First-principles data

crystal & space group & system & functional & result \\
\hline
Zn$_{13}$Fe & C2/m & Ga substitutional on Zn ($\mathrm{Ga_{Zn}}$) (site 1 of 5), 7.69% Ga & r²SCAN & density of states N(E) averaged over approximately E$_{F}$ ± 0.4 eV 0.250 states/eV per atom \\
Sc$_{8}$C$_{3}$Se$_{3}$O & R-3m & neutral N at an interstitial site ($\mathrm{N_{i}}$), 30-atom cell & BEEF-vdW & density of states N(E) averaged over approximately E$_{F}$ ± 0.4 eV 0.305 states/eV per atom \\
LaCaBa$_{2}$Te$_{4}$ & P2/m & - & r²SCAN & density of states N(E) averaged over approximately E$_{F}$ ± 0.4 eV 0.355 states/eV per atom; Hill shear modulus 22.01 GPa; isotropic Young's modulus in the Voigt–Reuss–Hill (VRH) scheme 55.54 GPa; polycrystalline Poisson's ratio ν (Hill average) 0.262; polycrystalline longitudinal sound velocity 3.603 km/s; polycrystalline transverse sound velocity 2.047 km/s \\
BaAuZnIn & R3m & - & AM05 & density of states N(E) averaged over approximately E$_{F}$ ± 0.4 eV 0.654 states/eV per atom \\
Al$_{2}$Au$_{4}$Mn & I4/mmm & neutral Al monovacancy ($\mathrm{V_{Al}}$), 28-atom cell & HSE & density of states N(E) averaged over approximately E$_{F}$ ± 0.4 eV 0.325 states/eV per atom; degree of spin polarisation around E$_{F}$ -0.75 %; maximum local spin moment 4.332 μ_B \\
Cr$_{4}$NbHf & F-43m & Co substitutional on Cr ($\mathrm{Co_{Cr}}$), 1 in 16 & optB86b-vdW & density of states N(E) averaged over approximately E$_{F}$ ± 0.4 eV 0.995 states/eV per atom \\
K2TiSnO6 & P4mm & - & HSE & density of states N(E) averaged over approximately E$_{F}$ ± 0.4 eV 0.105 states/eV per atom; degree of spin polarisation around E$_{F}$ -80.14 %; maximum local spin moment 0.551 μ_B \\
Pt$_{2}$MnZr & I4/mmm & Al substitutional on Pt ($\mathrm{Al_{Pt}}$), 1 in 16 & GGA-PBEsol & density of states N(E) averaged over approximately E$_{F}$ ± 0.4 eV 0.694 states/eV per atom; degree of spin polarisation around E$_{F}$ -43.50 %; total spin magnetic moment of the cell 24.91 μ_B; maximum local spin moment 3.213 μ_B \\
Ni$_{4}$TiHf$_{2}$Si$_{4}$ & Immm & - & r²SCAN+rVV10 & density of states N(E) averaged over approximately E$_{F}$ ± 0.4 eV 0.377 states/eV per atom \\
L12 TiAl3 & Pm-3m & Ni substituting for Al, 1 in 24 & r²SCAN & density of states N(E) averaged over approximately E$_{F}$ ± 0.4 eV 0.459 states/eV per atom \\
MAX-phase GaTi$_{2}$C & - & Bi substitutional on Ti ($\mathrm{Bi_{Ti}}$), 1 in 16 & r²SCAN & density of states N(E) averaged over approximately E$_{F}$ ± 0.4 eV 0.375 states/eV per atom \\
Sn$_{2}$SiGe$_{3}$ & Pmm2 & P substitutional on Ge ($\mathrm{P_{Ge}}$) (next to 2 Ge and 2 Si), 1 in 12 & GGA-PBEsol & density of states N(E) averaged over approximately E$_{F}$ ± 0.4 eV 0.206 states/eV per atom \\
Tl$_{2}$CuAgCl$_{6}$ & I4/mmm & - & r²SCAN & density of states N(E) averaged over approximately E$_{F}$ ± 0.4 eV 0.216 states/eV per atom \\
Ti$_{3}$HfN$_{4}$ & Pmmm & - & DFT-LDA & density of states N(E) averaged over approximately E$_{F}$ ± 0.4 eV 0.399 states/eV per atom \\
HfNbO4 & P-421m & N substituting for O (next to 2 Hf and 1 Nb), 1 in 16 & SOGGA & density of states N(E) averaged over approximately E$_{F}$ ± 0.4 eV 0.490 states/eV per atom \\
CaCu4Si3 & P4/mmm & neutral Si vacancy (5-fold site), 32-atom cell & HSE & density of states N(E) averaged over approximately E$_{F}$ ± 0.4 eV 0.275 states/eV per atom \\
AlNb$_{4}$C$_{3}$ MAX phase & - & - & HISS & density of states N(E) averaged over approximately E$_{F}$ ± 0.4 eV 0.247 states/eV per atom \\
Zr3VMo2Ge4 & Amm2 & - & TM & density of states N(E) averaged over approximately E$_{F}$ ± 0.4 eV 0.588 states/eV per atom; formation energy referenced to the P4/mbm phases of V$_{2}$MoGe$_{2}$ and Zr$_{2}$MoGe$_{2}$ 36.85 meV per atom \\
Sn$_{6}$SiGe$_{7}$ & R3m & - & GGA-PBEsol & density of states N(E) averaged over approximately E$_{F}$ ± 0.4 eV 0.123 states/eV per atom; Hill shear modulus 30.24 GPa; isotropic Young's modulus in the Voigt–Reuss–Hill (VRH) scheme 76.43 GPa; C11 97.43 GPa; C12 33.22 GPa; C13 29.81 GPa \\
Bi$_{2}$Zr$_{6}$As & P31m & In substitutional on Bi ($\mathrm{In_{Bi}}$), 1 in 6 & HSE & density of states N(E) averaged over approximately E$_{F}$ ± 0.4 eV 0.536 states/eV per atom \\
Y3Cu4Si4 & Immm & - & r²SCAN & density of states N(E) averaged over approximately E$_{F}$ ± 0.4 eV 0.221 states/eV per atom \\
Mo$_{4}$W$_{3}$ & I4/mmm & neutral W monovacancy ($\mathrm{V_{W}}$) (next to 8 Mo), 35-atom cell & HISS & density of states N(E) averaged over approximately E$_{F}$ ± 0.4 eV 0.402 states/eV per atom \\
Zn$_{3}$AuAgRh & I4/mmm & - & r²SCAN & density of states N(E) averaged over approximately E$_{F}$ ± 0.4 eV 0.250 states/eV per atom; Hill shear modulus 41.80 GPa; isotropic Young's modulus in the Voigt–Reuss–Hill (VRH) scheme 113.6 GPa; formation energy referenced to the P4/mmm phases of RhAu$_{2}$Zn$_{3}$ and RhAg$_{2}$Zn$_{3}$ -17.63 meV per atom; polycrystalline Poisson's ratio ν (Hill average) 0.359; polycrystalline longitudinal sound velocity 4.104 km/s \\
MgSr$_{2}$Ba & C2/m & - & r²SCAN+SOC & density of states N(E) averaged over approximately E$_{F}$ ± 0.4 eV 1.105 states/eV per atom \\
Al$_{2}$Ti$_{5}$C$_{3}$ & R-3m & N substitutional on C ($\mathrm{N_{C}}$) (site 2 of 2), 11.1% N & v2-sregTM & density of states N(E) averaged over approximately E$_{F}$ ± 0.4 eV 0.345 states/eV per atom \\
MoZrN$_{2}$ & R-3 & Hf substitutional on Zr ($\mathrm{Hf_{Zr}}$) (site 2 of 2), 1 in 12 & HSE & density of states N(E) averaged over approximately E$_{F}$ ± 0.4 eV 0.217 states/eV per atom \\
gamma-AlTi & P4/mmm & Sb substitutional on Ti ($\mathrm{Sb_{Ti}}$), 1 in 16 & r²SCAN+SOC & density of states N(E) averaged over approximately E$_{F}$ ± 0.4 eV 0.732 states/eV per atom \\
Mo$_{3}$V$_{3}$B$_{4}$ & C2 & - & DFT-LDA & density of states N(E) averaged over approximately E$_{F}$ ± 0.4 eV 0.475 states/eV per atom \\
NiPd$_{2}$CoMn$_{4}$ & I4/mmm & - & BEEF-vdW & density of states N(E) averaged over approximately E$_{F}$ ± 0.4 eV 0.489 states/eV per atom; degree of spin polarisation around E$_{F}$ -15.37 %; maximum local spin moment 3.664 μ_B \\
SnSi4CGe4 & I-4m2 & P substituting for C, 1 in 5 & rVV10 & density of states N(E) averaged over approximately E$_{F}$ ± 0.4 eV 0.165 states/eV per atom \\
Sn$_{5}$GaAu$_{4}$Pt$_{2}$ & P1 & far pair & SOGGA & density of states N(E) averaged over approximately E$_{F}$ ± 0.4 eV 0.392 states/eV per atom \\
CuPdSr$_{2}$As$_{2}$ & P-6m2 & neutral antisite Cu on the Pd sublattice ($\mathrm{Cu_{Pd}}$), 24-atom cell & r²SCAN & density of states N(E) averaged over approximately E$_{F}$ ± 0.4 eV 0.172 states/eV per atom \\